Calculations on La6GaFeO2 (space group Fm-3m) with r²SCAN (remark: not the ground state; doubtful: the cell and its end members may not have kept one structure) yield an energy of mixing from La3GaO and La3FeO in the Pm-3m structure of 9.822 meV/atom.